Simulation summary

- Sr₂Bi₂O₂Se₃(010) surface in C2/m, monoclinic, 8.1 Å thick film: r2SCAN ionisation energy 4.61 eV
- Li₂SrSnSe₄(100) surface in I4̄2m, tetragonal, 7.0 Å thick film: TASK ionisation energy 6.70 eV
- YFBr2 in Immm, sheet, 1 layer: vdW-DF2 ionisation energy 7.66 eV
- CdPSe2S in C2/m, sheet, 1 layer: TM ionisation energy 5.84 eV
- Li₂ReBr₆ in P3̄1m, trigonal, 2D sheet, 2-layer stack: r2SCAN+rVV10 (remark: not the ground state) ionisation energy 6.69 eV
- Rb2NiCl5 in I4mm, (100) surface, 17.6 Å film: r2SCAN ionisation energy 6.83 eV
- Sr₂Zr₃O₈(110) surface in C2/m, monoclinic, 16.9 Å thick film: r2SCAN ionisation energy 5.81 eV
- silica (SiO₂) in P2₁/c, monoclinic, (001) face, 4.1 Å thick film: HSE06 ionisation energy 9.55 eV; vs lab value: SiO2 (amorphous): ionisation energy 9.4 eV
- boron monoselenide (BSe) in R3̄m, rhombohedral, 2D sheet, 4-layer stack: r2SCAN+rVV10 ionisation energy 5.18 eV
- Cu₂InAlSe₄(100) surface in I4̄2m, tetragonal, 8.5 Å thick film: PBEsol ionisation energy 4.81 eV
- LaTlSSe(112̄0) surface in R3m, rhombohedral, 4.3 Å thick film: rMS-RPBEl ionisation energy 4.82 eV
- Na2H6PtO6 in P-3, sheet, 2 layers: LDA ionisation energy 4.86 eV
- SrCaSn, film, in (110) orientation,, thickness ≈ 11 Å: PBEsol ionisation energy 3.26 eV
- Pb₂SSe, 2D sheet: HSE06@PBE (remark: doubtful) ionisation energy 4.75 eV
- GaAlSe₃ in Cmc2₁, orthorhombic, 2D sheet, 2-layer stack: TASK ionisation energy 6.47 eV
- BaH₂TeO₂F₄(100) surface in Pmn2₁, orthorhombic, 4.1 Å thick film: HSE06 ionisation energy 7.73 eV
- NaCl-type radium oxide(110) surface, 10.0 Å thick film: PBEsol ionisation energy 2.40 eV
- Mg₂SeTe(110) surface in P4/mmm, tetragonal, 8.6 Å thick film: mBEEF ionisation energy 5.63 eV
- Sn₄GeTe₅(100) surface in I4, tetragonal, 14.7 Å thick film: r2SCAN+SOC ionisation energy 4.42 eV
- TlHfS₂F(010) surface in P2₁/m, monoclinic, 3.6 Å thick film: HSE12 ionisation energy 6.81 eV
- Ra₂PbTeO₆(110) surface in Fm3̄m, cubic, 12.3 Å thick film: r2SCAN (remark: doubtful: the cell isn't fully relaxed) ionisation energy 5.20 eV
- HfPt₄S₄Se₆ in C2/m, monoclinic, 2D sheet, 1L nanosheet: optB88-vdW ionisation energy 5.77 eV
- Mg₂HgSe₃(010) surface in Cc, monoclinic, 12.7 Å thick film: MVS ionisation energy 6.63 eV
- YTlGeBr6, (11-20) film, about 14 Å thick (on the ordered crystal's own axes), with I for the outermost Br: HISS ionisation energy 7.11 eV